First-principles data

At the transition-state theory with Eckart tunneling on ωB97M-V//ωB97X-D3(BJ) level, the gas-phase reaction Ru(C2H5)Cp(CO)2 + Si(OH)4 → Ru(OSi(OH)3)(C2H5)(CO)2 + CpH (second reactant: a molecular model of a silanol, in a model with no Si-H; surface modeled: silica) (remark: not checked against measurements; another of the model's groups binds in the highest saddle, which may lie too low; part of the path wasn't followed, so the barrier may be higher) shows a base-10 logarithm of the limiting high-pressure rate constant k_∞ in cm³ molecule⁻¹ s⁻¹ at 100 °C of -33.8, a base-10 logarithm of the limiting high-pressure rate constant k_∞ in cm³ molecule⁻¹ s⁻¹ at 200 °C of -30.2, a base-10 logarithm of the limiting high-pressure rate constant k_∞ in cm³ molecule⁻¹ s⁻¹ at 300 °C of -27.8 and a base-10 logarithm of the limiting high-pressure rate constant k_∞ in cm³ molecule⁻¹ s⁻¹ at 400 °C of -26.1.
According to transition-state theory with Eckart tunneling on PW6B95-D3(BJ)//ωB97X-D3(BJ), the gas-phase ligand exchange Ir(EtCp)(cod) + Al(CH3)3 → Ir(CH3)(cod) + Al(EtCp)(CH3)2 (cod: 1,5-cyclooctadiene) (remark: not checked against measurements) has a base-10 logarithm of the limiting high-pressure rate constant k_∞ in cm³ molecule⁻¹ s⁻¹ at 100 °C of -31.9, a base-10 logarithm of the limiting high-pressure rate constant k_∞ in cm³ molecule⁻¹ s⁻¹ at 200 °C of -27.1, a base-10 logarithm of the limiting high-pressure rate constant k_∞ in cm³ molecule⁻¹ s⁻¹ at 300 °C of -24.9 and a base-10 logarithm of the limiting high-pressure rate constant k_∞ in cm³ molecule⁻¹ s⁻¹ at 400 °C of -23.4.
According to transition-state theory with Eckart tunneling on CCSD(T)//ωB97X-D3(BJ), the vapor-phase conversion of SiH2Cl2 and CH3 into SiH2Cl and CH3Cl by an abstraction mechanism (remark: this method's rates of abstraction were about tenfold off measurements) has a base-10 logarithm of the limiting high-pressure rate constant k_∞ in cm³ molecule⁻¹ s⁻¹ at 100 °C of -32.2, a base-10 logarithm of the limiting high-pressure rate constant k_∞ in cm³ molecule⁻¹ s⁻¹ at 200 °C of -27.9, a base-10 logarithm of the limiting high-pressure rate constant k_∞ in cm³ molecule⁻¹ s⁻¹ at 300 °C of -25.0 and a base-10 logarithm of the limiting high-pressure rate constant k_∞ in cm³ molecule⁻¹ s⁻¹ at 400 °C of -23.0.
At the transition-state theory with Eckart tunneling on PBE0-D3(BJ)//ωB97X-D3(BJ) level, the vapor-phase ligand metathesis of HfCl4 with SiH2Cl2 giving HfHCl3 and SiHCl3 (remark: not checked against measurements; a lower saddle may exist) shows a base-10 logarithm of the limiting high-pressure rate constant k_∞ in cm³ molecule⁻¹ s⁻¹ at 100 °C of -31.0, a base-10 logarithm of the limiting high-pressure rate constant k_∞ in cm³ molecule⁻¹ s⁻¹ at 200 °C of -27.6, a base-10 logarithm of the limiting high-pressure rate constant k_∞ in cm³ molecule⁻¹ s⁻¹ at 300 °C of -25.4 and a base-10 logarithm of the limiting high-pressure rate constant k_∞ in cm³ molecule⁻¹ s⁻¹ at 400 °C of -23.8.
According to transition-state theory with Eckart tunneling on PBE0-D3(BJ)//ωB97X-D3(BJ), the vapor-phase conversion of MoOCl3 and CH3 into MoOCl2 and CH3Cl by an abstraction mechanism (remark: not checked against measurements) has a base-10 logarithm of the limiting high-pressure rate constant k_∞ in cm³ molecule⁻¹ s⁻¹ at 100 °C of -15.5, a base-10 logarithm of the limiting high-pressure rate constant k_∞ in cm³ molecule⁻¹ s⁻¹ at 200 °C of -15.0, a base-10 logarithm of the limiting high-pressure rate constant k_∞ in cm³ molecule⁻¹ s⁻¹ at 300 °C of -14.7 and a base-10 logarithm of the limiting high-pressure rate constant k_∞ in cm³ molecule⁻¹ s⁻¹ at 400 °C of -14.4.
According to transition-state theory with Eckart tunneling on CCSD(T)//ωB97X-D3(BJ), the gas-phase proton-transfer reaction SiCl4 + HI → SiCl3I + HCl (remark: the same calculation in ωB97M-V missed its lab check on rates; its basis overbinds saddles with such heavy atoms, so the barrier is probably too low) has a base-10 logarithm of the limiting high-pressure rate constant k_∞ in cm³ molecule⁻¹ s⁻¹ at 100 °C of -39.3, a base-10 logarithm of the limiting high-pressure rate constant k_∞ in cm³ molecule⁻¹ s⁻¹ at 200 °C of -33.6, a base-10 logarithm of the limiting high-pressure rate constant k_∞ in cm³ molecule⁻¹ s⁻¹ at 300 °C of -29.9 and a base-10 logarithm of the limiting high-pressure rate constant k_∞ in cm³ molecule⁻¹ s⁻¹ at 400 °C of -27.3.
At the transition-state theory with Eckart tunneling on ωB97M-V//ωB97X-D3(BJ) level, the vapor-phase conversion of MoOF4 and SiCl3 into MoOF3 and SiCl3F by an abstraction mechanism (remark: not checked against measurements; part of the path wasn't followed, so the barrier may be higher; overstated, as the saddle lies below the reactants) shows a base-10 logarithm of the limiting high-pressure rate constant k_∞ in cm³ molecule⁻¹ s⁻¹ at 100 °C of -13.9, a base-10 logarithm of the limiting high-pressure rate constant k_∞ in cm³ molecule⁻¹ s⁻¹ at 200 °C of -14.1, a base-10 logarithm of the limiting high-pressure rate constant k_∞ in cm³ molecule⁻¹ s⁻¹ at 300 °C of -14.2 and a base-10 logarithm of the limiting high-pressure rate constant k_∞ in cm³ molecule⁻¹ s⁻¹ at 400 °C of -14.3.
At the transition-state theory with Eckart tunneling on ωB97M-V//ωB97X-D3(BJ) level, the vapor-phase ligand metathesis of GeCl4 with Si2H6 giving GeHCl3 and SiH3SiH2Cl (remark: not checked against measurements) shows a base-10 logarithm of the limiting high-pressure rate constant k_∞ in cm³ molecule⁻¹ s⁻¹ at 100 °C of -37.7, a base-10 logarithm of the limiting high-pressure rate constant k_∞ in cm³ molecule⁻¹ s⁻¹ at 200 °C of -32.6, a base-10 logarithm of the limiting high-pressure rate constant k_∞ in cm³ molecule⁻¹ s⁻¹ at 300 °C of -29.2 and a base-10 logarithm of the limiting high-pressure rate constant k_∞ in cm³ molecule⁻¹ s⁻¹ at 400 °C of -26.8.
At the transition-state theory with Eckart tunneling on ωB97M-V//ωB97X-D3(BJ) level, the vapor-phase conversion of GeH4 and CH3 into GeH3 and CH4 by an abstraction mechanism shows a base-10 logarithm of the limiting high-pressure rate constant k_∞ in cm³ molecule⁻¹ s⁻¹ at 100 °C of -14.2, a base-10 logarithm of the limiting high-pressure rate constant k_∞ in cm³ molecule⁻¹ s⁻¹ at 200 °C of -13.5, a base-10 logarithm of the limiting high-pressure rate constant k_∞ in cm³ molecule⁻¹ s⁻¹ at 300 °C of -13.0 and a base-10 logarithm of the limiting high-pressure rate constant k_∞ in cm³ molecule⁻¹ s⁻¹ at 400 °C of -12.6.
According to transition-state theory with Eckart tunneling on r2SCAN-D4//ωB97X-D3(BJ), the gas-phase abstraction Ir(acac)(CO)2 + H → Ir(CH3C(O)CHC(CH2)O)(CO)2 + H2 (acac: acetylacetonate) (remark: not checked against measurements) has a base-10 logarithm of the limiting high-pressure rate constant k_∞ in cm³ molecule⁻¹ s⁻¹ at 100 °C of -10.6, a base-10 logarithm of the limiting high-pressure rate constant k_∞ in cm³ molecule⁻¹ s⁻¹ at 200 °C of -10.6, a base-10 logarithm of the limiting high-pressure rate constant k_∞ in cm³ molecule⁻¹ s⁻¹ at 300 °C of -10.5 and a base-10 logarithm of the limiting high-pressure rate constant k_∞ in cm³ molecule⁻¹ s⁻¹ at 400 °C of -10.4.
At the transition-state theory with Eckart tunneling on r2SCAN-D4//ωB97X-D3(BJ) level, the gas-phase abstraction Co(tmeda)Cl2 + CH3 → Co(tmeda)Cl + CH3Cl (tmeda: tetramethylethylenediamine) (remark: not checked against measurements) shows a base-10 logarithm of the limiting high-pressure rate constant k_∞ in cm³ molecule⁻¹ s⁻¹ at 100 °C of -24.0, a base-10 logarithm of the limiting high-pressure rate constant k_∞ in cm³ molecule⁻¹ s⁻¹ at 200 °C of -21.9, a base-10 logarithm of the limiting high-pressure rate constant k_∞ in cm³ molecule⁻¹ s⁻¹ at 300 °C of -20.6 and a base-10 logarithm of the limiting high-pressure rate constant k_∞ in cm³ molecule⁻¹ s⁻¹ at 400 °C of -19.6.
At the transition-state theory with Eckart tunneling on PBE0-D3(BJ)//ωB97X-D3(BJ) level, the gas-phase oxygen transfer Ir(C2H4)Cp + N2O → IrO(C2H4)Cp + N2 (remark: the same calculation in ωB97M-V missed its lab check on rates; spin-contaminated) shows a base-10 logarithm of the limiting high-pressure rate constant k_∞ in cm³ molecule⁻¹ s⁻¹ at 100 °C of -17.7, a base-10 logarithm of the limiting high-pressure rate constant k_∞ in cm³ molecule⁻¹ s⁻¹ at 200 °C of -17.0, a base-10 logarithm of the limiting high-pressure rate constant k_∞ in cm³ molecule⁻¹ s⁻¹ at 300 °C of -16.4 and a base-10 logarithm of the limiting high-pressure rate constant k_∞ in cm³ molecule⁻¹ s⁻¹ at 400 °C of -15.9.
At the transition-state theory with Eckart tunneling on PW6B95-D3(BJ)//ωB97X-D3(BJ) level, WO2Cl2 + SiH2Cl2 → WO(SiH2ClO)Cl3 (addition, gas phase) (remark: not checked against measurements; may be far slower at low pressure) shows a base-10 logarithm of the limiting high-pressure rate constant k_∞ in cm³ molecule⁻¹ s⁻¹ at 100 °C of -20.9, a base-10 logarithm of the limiting high-pressure rate constant k_∞ in cm³ molecule⁻¹ s⁻¹ at 200 °C of -19.8, a base-10 logarithm of the limiting high-pressure rate constant k_∞ in cm³ molecule⁻¹ s⁻¹ at 300 °C of -19.0 and a base-10 logarithm of the limiting high-pressure rate constant k_∞ in cm³ molecule⁻¹ s⁻¹ at 400 °C of -18.4.
According to transition-state theory with Eckart tunneling on ωB97M-V//ωB97X-D3(BJ), the gas-phase reaction Ru(dmbd)(CO)2 + Si(OH)(NH2)3 → RuH(OSi(NH2)3)(dmbd)(CO)2 (second reactant: a molecular model of a silanol on nitride; surface modeled: silicon nitride; dmbd: 2,3-dimethylbutadiene) (remark: not checked against measurements; part of the path wasn't followed, so the barrier may be higher) has a base-10 logarithm of the limiting high-pressure rate constant k_∞ in cm³ molecule⁻¹ s⁻¹ at 100 °C of -26.9, a base-10 logarithm of the limiting high-pressure rate constant k_∞ in cm³ molecule⁻¹ s⁻¹ at 200 °C of -24.9, a base-10 logarithm of the limiting high-pressure rate constant k_∞ in cm³ molecule⁻¹ s⁻¹ at 300 °C of -23.4 and a base-10 logarithm of the limiting high-pressure rate constant k_∞ in cm³ molecule⁻¹ s⁻¹ at 400 °C of -22.4.
According to transition-state theory with Eckart tunneling on PBE0-D3(BJ)//ωB97X-D3(BJ), the gas-phase reaction Si(OCH3)3(CH2CH2CH3) + Si(OH)2(OSiH3)2 → Si(OCH3)2(CH2CH2CH3)(OSi(OH)(OSiH3)2) + CH3OH (second reactant: a molecular model of a geminal silanol; surface modeled: silica) (remark: not checked against measurements) has a base-10 logarithm of the limiting high-pressure rate constant k_∞ in cm³ molecule⁻¹ s⁻¹ at 100 °C of -26.8, a base-10 logarithm of the limiting high-pressure rate constant k_∞ in cm³ molecule⁻¹ s⁻¹ at 200 °C of -25.0, a base-10 logarithm of the limiting high-pressure rate constant k_∞ in cm³ molecule⁻¹ s⁻¹ at 300 °C of -23.8 and a base-10 logarithm of the limiting high-pressure rate constant k_∞ in cm³ molecule⁻¹ s⁻¹ at 400 °C of -22.9.
At the transition-state theory with Eckart tunneling on CCSD(T)//ωB97X-D3(BJ) level, the gas-phase proton-transfer reaction SiCl(CH3)3 + HI → SiI(CH3)3 + HCl (remark: the same calculation in ωB97M-V missed its lab check on rates; its basis overbinds saddles with such heavy atoms, so the barrier is probably too low) shows a base-10 logarithm of the limiting high-pressure rate constant k_∞ in cm³ molecule⁻¹ s⁻¹ at 100 °C of -35.8, a base-10 logarithm of the limiting high-pressure rate constant k_∞ in cm³ molecule⁻¹ s⁻¹ at 200 °C of -31.0, a base-10 logarithm of the limiting high-pressure rate constant k_∞ in cm³ molecule⁻¹ s⁻¹ at 300 °C of -27.8 and a base-10 logarithm of the limiting high-pressure rate constant k_∞ in cm³ molecule⁻¹ s⁻¹ at 400 °C of -25.5.
At the transition-state theory with Eckart tunneling on ωB97M-V//ωB97X-D3(BJ) level, the gas-phase oxygen transfer Ir(acac)(CO) + N2O → IrO(acac)(CO) + N2 (acac: acetylacetonate) (remark: this method missed its lab check on rates; needs a change of spin, so may be far slower; strong spin-orbit coupling is left out) shows a log10 of the high-pressure-limit rate constant (cm³ molecule⁻¹ s⁻¹) for the singlet pathway at 100 °C of -16.3, a log10 of the high-pressure-limit rate constant (cm³ molecule⁻¹ s⁻¹) for the singlet pathway at 200 °C of -15.8, a log10 of the high-pressure-limit rate constant (cm³ molecule⁻¹ s⁻¹) for the singlet pathway at 300 °C of -15.5 and a log10 of the high-pressure-limit rate constant (cm³ molecule⁻¹ s⁻¹) for the singlet pathway at 400 °C of -15.2.
According to transition-state theory with Eckart tunneling on CCSD(T)//ωB97X-D3(BJ), the gas-phase oxygen atom transfer reaction MoO2F2 + CO → MoOF2 + CO2 (remark: the same calculation in ωB97M-V missed its lab check on rates; needs a change of spin, so may be far slower; its basis overbinds saddles with such heavy atoms, so the barrier is probably too low) has a log10 of the high-pressure-limit rate constant (cm³ molecule⁻¹ s⁻¹) for the singlet pathway at 100 °C of -32.2, a log10 of the high-pressure-limit rate constant (cm³ molecule⁻¹ s⁻¹) for the singlet pathway at 200 °C of -28.2, a log10 of the high-pressure-limit rate constant (cm³ molecule⁻¹ s⁻¹) for the singlet pathway at 300 °C of -25.6 and a log10 of the high-pressure-limit rate constant (cm³ molecule⁻¹ s⁻¹) for the singlet pathway at 400 °C of -23.7.
According to transition-state theory with Eckart tunneling on PBE0-D3(BJ)//ωB97X-D3(BJ), the gas-phase oxidative addition IrCl(CO)2 + SiH2Cl2 → Ir(SiH2Cl)Cl2(CO)2 (remark: the same calculation in ωB97M-V missed its lab check on rates; overstated, as the saddle lies below the reactants; may be far slower at low pressure) has a base-10 logarithm of the limiting high-pressure rate constant k_∞ in cm³ molecule⁻¹ s⁻¹ at 100 °C of -10.8, a base-10 logarithm of the limiting high-pressure rate constant k_∞ in cm³ molecule⁻¹ s⁻¹ at 200 °C of -11.8, a base-10 logarithm of the limiting high-pressure rate constant k_∞ in cm³ molecule⁻¹ s⁻¹ at 300 °C of -12.5 and a base-10 logarithm of the limiting high-pressure rate constant k_∞ in cm³ molecule⁻¹ s⁻¹ at 400 °C of -12.9.
At the transition-state theory with Eckart tunneling on PBE0-D3(BJ)//ωB97X-D3(BJ) level, the vapor-phase ligand metathesis of BF3 with BCl3 giving BClF2 and BCl2F (remark: not checked against measurements) shows a base-10 logarithm of the limiting high-pressure rate constant k_∞ in cm³ molecule⁻¹ s⁻¹ at 100 °C of -23.1, a base-10 logarithm of the limiting high-pressure rate constant k_∞ in cm³ molecule⁻¹ s⁻¹ at 200 °C of -21.3, a base-10 logarithm of the limiting high-pressure rate constant k_∞ in cm³ molecule⁻¹ s⁻¹ at 300 °C of -20.0 and a base-10 logarithm of the limiting high-pressure rate constant k_∞ in cm³ molecule⁻¹ s⁻¹ at 400 °C of -19.1.
At the transition-state theory with Eckart tunneling on ωB97M-V//ωB97X-D3(BJ) level, the gas-phase reaction HfCpCl3 + SiF(OSiH3)3 → HfCl3F + Si(OSiH3)3(cyclo[CHCHCHCHCH]) (second reactant: a molecular model of a fluoride; surface modeled: silica) (remark: not checked against measurements) shows a base-10 logarithm of the limiting high-pressure rate constant k_∞ in cm³ molecule⁻¹ s⁻¹ at 100 °C of -41.1, a base-10 logarithm of the limiting high-pressure rate constant k_∞ in cm³ molecule⁻¹ s⁻¹ at 200 °C of -36.1, a base-10 logarithm of the limiting high-pressure rate constant k_∞ in cm³ molecule⁻¹ s⁻¹ at 300 °C of -32.7 and a base-10 logarithm of the limiting high-pressure rate constant k_∞ in cm³ molecule⁻¹ s⁻¹ at 400 °C of -30.4.
At the transition-state theory with Eckart tunneling on PW6B95-D3(BJ)//ωB97X-D3(BJ) level, the gas-phase oxidative addition IrCp(CO) + H2O → IrHCp(OH)(CO) (remark: the same calculation in ωB97M-V missed its lab check on rates; needs a change of spin, so may be far slower; overstated, as the saddle lies below the reactants; may be far slower at low pressure; strong spin-orbit coupling is left out) shows a log10 of the high-pressure-limit rate constant (cm³ molecule⁻¹ s⁻¹) for the singlet pathway at 100 °C of -11.1, a log10 of the high-pressure-limit rate constant (cm³ molecule⁻¹ s⁻¹) for the singlet pathway at 200 °C of -11.7, a log10 of the high-pressure-limit rate constant (cm³ molecule⁻¹ s⁻¹) for the singlet pathway at 300 °C of -12.1 and a log10 of the high-pressure-limit rate constant (cm³ molecule⁻¹ s⁻¹) for the singlet pathway at 400 °C of -12.3.
According to transition-state theory with Eckart tunneling on PBE0-D3(BJ)//ωB97X-D3(BJ), the gas-phase reaction MoO2Br2 + Si(OH)(CH3)(OSiH3)2 → MoO2(OSi(CH3)(OSiH3)2)Br + HBr (second reactant: a molecular model of a silanol beside a methyl; surface modeled: a low-k organosilicate) (remark: not checked against measurements) has a base-10 logarithm of the limiting high-pressure rate constant k_∞ in cm³ molecule⁻¹ s⁻¹ at 100 °C of -20.4, a base-10 logarithm of the limiting high-pressure rate constant k_∞ in cm³ molecule⁻¹ s⁻¹ at 200 °C of -19.8, a base-10 logarithm of the limiting high-pressure rate constant k_∞ in cm³ molecule⁻¹ s⁻¹ at 300 °C of -19.3 and a base-10 logarithm of the limiting high-pressure rate constant k_∞ in cm³ molecule⁻¹ s⁻¹ at 400 °C of -18.9.
At the transition-state theory with Eckart tunneling on CCSD(T)//ωB97X-D3(BJ) level, the gas-phase oxidative addition RhH(CO)3 + HCl → RhH2Cl(CO)3 (remark: the same calculation in ωB97M-V missed its lab check on rates; may be far slower at low pressure; its basis overbinds saddles with such heavy atoms, so the barrier is probably too low) shows a base-10 logarithm of the limiting high-pressure rate constant k_∞ in cm³ molecule⁻¹ s⁻¹ at 100 °C of -19.5, a base-10 logarithm of the limiting high-pressure rate constant k_∞ in cm³ molecule⁻¹ s⁻¹ at 200 °C of -18.1, a base-10 logarithm of the limiting high-pressure rate constant k_∞ in cm³ molecule⁻¹ s⁻¹ at 300 °C of -17.2 and a base-10 logarithm of the limiting high-pressure rate constant k_∞ in cm³ molecule⁻¹ s⁻¹ at 400 °C of -16.5.